First-principles data

monolayer of SnS2 atop a polar In2Te3 monolayer isostructural with α-In2Se3, 2×2 top layer, 30° interlayer rotation, √3×√3 polar bottom layer strained to fit, its intrinsic dipole pointing away from SnS2 above its sixfold side
functional: r²SCAN+rVV10
remark: not checked against measurements
valence band offset (SnS2's edge minus the polar layer's): -1.508 eV
valence band edge of SnS2 relative to the vacuum below the polar layer: -6.078 eV
conduction band offset (SnS2's edge minus the polar layer's): -0.431 eV
conduction band edge of SnS2 relative to the vacuum below the polar layer: -4.164 eV